Pt2PdGe in Fmmm, neutral Pd vacancy, 32-atom cell, from the pure elements by optB88-vdW (remark: doubtful: it includes the strain energy of another functional's geometry) -> ΔE_f 0.49 eV
Nb₃TiC₂Sn₂ in No. 156, neutral Ti on the Nb site (site 3 of 3), 32-atom simulation cell, with respect to the elemental phases by MS1 (remark: doubtful: it includes the strain energy of another functional's geometry) -> ΔE_f -0.55 eV
Rb₄MnBr₆ in No. 167, neutral O interstitial, 44-atom simulation cell, with respect to the elemental phases by LDA (remark: doubtful: it includes the strain energy of another functional's geometry) -> ΔE_f 0.24 eV
Sc₆PtSe₂ in No. 189, neutral Se self-interstitial, 27-atom simulation cell, with respect to the elemental phases by PET-OMat-S (machine-learned potential) -> ΔE_f -0.09 eV
Y₅Zn₂Bi in No. 140, neutral missing Y atom (12-fold site), 32-atom simulation cell, with respect to the elemental phases by PBEsol -> ΔE_f 2.12 eV
InGa2AlSb4 in I-4, neutral In vacancy, 32-atom cell, from the pure elements by PET-MAD-S 1.6 (machine-learned potential) -> ΔE_f 2.55 eV
LaTa₆Sn₆ in No. 191, neutral La self-interstitial, 26-atom simulation cell, with respect to the elemental phases by r²SCAN+SOC -> ΔE_f 2.78 eV
La12Y3In in P4/mmm, neutral La-on-Y antisite (site 1 of 2), 32-atom cell, from the pure elements by r2SCAN -> ΔE_f -0.05 eV